Q: What does PBEsol give for NbVCr4 (Pmma) (m/n superlattice, m = 2, n = 2)?
A: The density of states within about 0.4 eV of the Fermi level is 1.195 states/eV per atom.

Task: estimate the LDA result for Pd4NiCu3 (P4/mmm).
Answer: energy of formation -0.05 eV per atom